DFT results

## InNa₂I₃ [Immm]
PET-OMat-S (machine-learned potential) results
mean atomic volume: 38 Å3/atom

## Ga₅InAs₆ [P3m1]
GFN1-xTB (tight binding) results
mean atomic volume: 24 Å3/atom

## InY₂CaS [P4/mmm]
r2SCAN results
mean atomic volume: 28 Å3/atom

## Ti₄BN₃ [Pm-3m]
HSE06 results
mean atomic volume: 10 Å3/atom

## Au3Ag2 [C2/m], at 8 GPa
EAM (force field) results
mean atomic volume: 16 Å3/atom

## ZnPdCaGe [R3m]
PET-MAD-S 1.6 (machine-learned potential) results
mean atomic volume: 21 Å3/atom

## Nb₂TaC₃ [P-62c]
PET-OMAD-S (machine-learned potential) results
mean atomic volume: 12 Å3/atom

## FeCo4Mn [P3m1]
r2SCAN results
mean atomic volume: 11 Å3/atom